Simulation summary

HSE run on Ruddlesden-Popper Ba2SnO4 [I4/mmm], -1% uniaxial strain along [001] finished: theoretical smallest direct gap = 4.859 eV, E(ε) − E(0) = 0.871 meV per atom, uniaxial stress (tension positive) = -1.583 GPa